formula; symmetry; case; theory; remark; result
tetragonal Hf-Fe-Cu compound Hf₅Fe₄Cu(101) surface; P4/mmm; film 9.1 angstroms in thickness; DFT (PBEsol); -; vacuum work function 3.99 eV
CuNi2Ag3Al2; Pmm2; -; r2SCAN+rVV10; doubtful: it includes the strain energy of another functional's geometry; mixing energy relative to Cu₃Ag₃Al₂ and Ni₃Ag₃Al₂ in the Pmm2 structure -9.47 meV atom⁻¹
Mg3VRh4; R-3m; (10-10) surface, 5.0 Å film; HISS; -; density of states N(E) averaged over approximately E_F ± 0.2 eV 0.439 states/eV per atom
Sc2In2S; R-3m; (11-20) surface, 5.2 Å film; r2SCAN+SOC; -; surface energy per unit area 0.93 J m⁻²
HfTa3C2As2; P3m1; neutral C vacancy (next to 3 Hf and 3 Ta), 32-atom cell, from the pure elements; DFT (PBEsol); -; formation enthalpy 2.76 eV
B20 TcSi; -; Pb substituting for Si, substitution level 1/16; DFT (PBEsol); -; substitutional energy 3.75 eV
monoclinic CaBiBS₄; C2/m; -; rVV10; -; theoretical band gap 1.53 eV
Sr4In2Ga; -; (10-11) film, about 14 Å thick (on the ordered crystal's own axes), with Ba for the outermost Sr; HSE06 hybrid DFT; -; theoretical band gap 0.00 eV